* orthorhombic TaNb₂Au₆Ga₃ [Cmmm]: r2SCAN+SOC density of states within about 0.4 eV of the Fermi level 0.476 states/eV per atom
* tetragonal Sc₂MnFeAu₈ [I4/mmm]: LDA computed band gap 0.0 eV
* orthorhombic Hf₃CO₂ [Immm], (001) in-plane biaxial strain of -1%: SCAN density of states within about 0.2 eV of the Fermi level 0.267 states/eV per atom
* monoclinic Y₂Pt₂Cd [C2/m]: r2SCAN+SOC density of states within about 0.4 eV of the Fermi level 0.561 states/eV per atom